[r2SCAN on HSE06 geometries] wurtzite GaN (P63mc), (V(Ga) + Mn(Ga)) complex, charge +2, spin 5/2, about Cs symmetry, nucleus: Ga with 4 N at 1.93 to 1.95 Å, 5.17 Å from the atom with the most spin (remark: a state with opposed spins is lower; the ground state is unsure): e²qQ/h for ⁶⁹Ga = 10.6 MHz, N↑ − N↓ in the atom's Voronoi cell = -0.006 electrons
[DD-PBE0 on HSE06 geometries] monoclinic Ga2O3, Cd(Ga) center, charge 0, spin 1/2, on the Ga site with 6 O at a mean 2.00 Å, about C1 symmetry, nucleus: Ga with 4 O at 1.82 to 1.88 Å, 1.88 Å from the atom with the most spin: e²qQ/h for ⁶⁹Ga = 17.8 MHz, N↑ − N↓ in the atom's Voronoi cell = -0.004 electrons